Calculated properties

Q: What does r²SCAN+rVV10//rev-vdW-DF2 give for CO2* decomposition into CO* and O* on iridium (211) precovered with 9.1 CO nm⁻² (1.09 nm² cell) (remark: the same calculation in rev-vdW-DF2 missed its lab check on clean surfaces' barriers)?
A: The E_TS − E_IS, with the adsorbed reactant as initial state is 0.95 eV, the E_TS − E(separately adsorbed products) is 0.74 eV and the energy of the activated complex relative to the reactant in the gas phase is 0.66 eV.

Task: estimate the r²SCAN+rVV10//rev-vdW-DF2 result for the reaction Ru(CH3C(CH)CHC(CH2)CH3)* → Ru* + CH3C(CH)CHC(CH2)CH3* on Ru(10-15) precovered with 13.3 O per nm² (1.35 nm² cell) (remark: the same calculation in rev-vdW-DF2 missed its lab check on clean surfaces' barriers; the layer rearranges into a higher form than its reference, and a lower one may exist; the search may have missed a lower arrangement of the layer).
Answer: E_TS − E_IS, with the adsorbed reactant as initial state 5.21 eV and E_TS − E(separately adsorbed products) 4.74 eV

Q: What does optB88-vdW//rev-vdW-DF2 give for H2(ads) → 2 H(ads) on acac-covered Mo(321) (2.4 ligands nm⁻²) (1.67 nm² cell, acac: acetylacetonate) (remark: the same calculation in rev-vdW-DF2 missed its lab check on clean surfaces' barriers; it may split as it lands)?
A: The E_TS − E_IS, with the adsorbed reactant as initial state is 0.08 eV.

Task: estimate the r²SCAN+rVV10//rev-vdW-DF2 result for the reaction CH3C(O)2CHC(C)O* → CH3C(O)2CHCO* + C* on Rh(100) (remark: the same calculation in rev-vdW-DF2 missed its lab check).
Answer: E_TS − E_IS, with the adsorbed reactant as initial state 0.90 eV

Task: estimate the r²SCAN+rVV10//rev-vdW-DF2 result for the reaction Co(acac)3* → Co(CH3C(O)CHC(CH2)O)(acac)2* + H* on Si-terminated CoSi2(111) precovered with 6.1 H per nm² (1.49 nm² cell, acac: acetylacetonate) (remark: the same calculation in rev-vdW-DF2 missed its lab check on clean surfaces' barriers).
Answer: E_TS − E_IS, with the adsorbed reactant as initial state 0.95 eV

Task: estimate the RPBE//rev-vdW-DF2 result for Ru(C2H5)F4* dissociation into RuF4* and C2H5* on the Al/Ru-terminated RuAl(110) surface (remark: only an estimate, as no saddle converged).
Answer: E_TS − E_IS, with the adsorbed reactant as initial state 1.57 eV